According to PET-OMAD-S+D3(BJ) (machine-learned potential), Al₃Ga₂InSb₂P₄ (No. 1) has a mean atomic volume of 23 Å³/atom.